First-principles data

Q: What does r²SCAN+U give for BaCrSbO₆ (P312)?
A: The n-type DOS effective mass is 16 m₀, the effective density of states at the conduction band edge at 300 K is 1.6e+21 per cm³, the energy separation to the next conduction band of the same spin is 0.00 eV, the mh* is 6.5 m₀, the effective hole mass for density of states calculations is 5.1 m₀ and the hole effective density of states (Nv) at 300 K is 2.9e+20 per cm³.

Q: What does r2SCAN meta-GGA give for Li₃Tb₂TmSe₆ (C2/m)?
A: The n-type DOS effective mass is 1.2 m₀, the effective density of states at the conduction band edge at 300 K is 3.1e+19 per cm³, the energy separation to the next conduction band is 0.56 eV, the mh* is 0.77 m₀, the effective hole mass for density of states calculations is 2.2 m₀ and the hole effective density of states (Nv) at 300 K is 7.9e+19 per cm³.

Q: What does r2SCAN meta-GGA give for Sn₆TaOF₁₅ (Cc)?
A: The n-type DOS effective mass is 21 m₀, the effective density of states at the conduction band edge at 300 K is 2.4e+21 per cm³, the energy separation to the next conduction band is 0.00 eV, the mh* is 4.6 m₀, the effective hole mass for density of states calculations is 6.2 m₀ and the hole effective density of states (Nv) at 300 K is 3.9e+20 per cm³.

Q: What does r²SCAN+rVV10 give for C₂H₁₂FN₆O₃P (Cm)?
A: The n-type DOS effective mass is 1.0 m₀, the effective density of states at the conduction band edge at 300 K is 2.5e+19 per cm³, the energy separation to the next conduction band is 0.17 eV, the mh* is 3.4 m₀, the effective hole mass for density of states calculations is 4.5 m₀ and the hole effective density of states (Nv) at 300 K is 2.4e+20 per cm³.

Task: estimate the r2SCAN meta-GGA result for Pr₂Ti₃O₈Cl₂ (Pbcn).
Answer: n-type DOS effective mass 12 m₀, effective density of states at the conduction band edge at 300 K 1e+21 per cm³, energy separation to the next conduction band 0.00 eV, mh* 2.2 m₀, effective hole mass for density of states calculations 2.5 m₀ and hole effective density of states (Nv) at 300 K 9.7e+19 per cm³

Task: estimate the r²SCAN+rVV10 result for C8H7N3O (P21/c).
Answer: n-type DOS effective mass 11 m₀, effective density of states at the conduction band edge at 300 K 9.3e+20 per cm³, energy separation to the next conduction band 0.00 eV, mh* 5.3 m₀, effective hole mass for density of states calculations 8.3 m₀ and hole effective density of states (Nv) at 300 K 6.1e+20 per cm³

Task: estimate the r²SCAN+U result for Ba₂InUO₆ (I4/m).
Answer: n-type DOS effective mass 4.3 m₀, effective density of states at the conduction band edge at 300 K 2.2e+20 per cm³, energy separation to the next conduction band of the same spin 0.08 eV, effective hole mass for density of states calculations 35 m₀, hole effective density of states (Nv) at 300 K 5.2e+21 per cm³ and energy separation to the next valence band of the same spin 1.08 eV

Q: What does r²SCAN+rVV10 give for Sr2EuSbBr3 (P4/mmm)?
A: The n-type DOS effective mass is 0.89 m₀, the effective density of states at the conduction band edge at 300 K is 2.1e+19 per cm³, the energy separation to the next conduction band of the same spin is 0.00 eV, the mh* is 18 m₀, the effective hole mass for density of states calculations is 7.0 m₀ and the hole effective density of states (Nv) at 300 K is 4.6e+20 per cm³.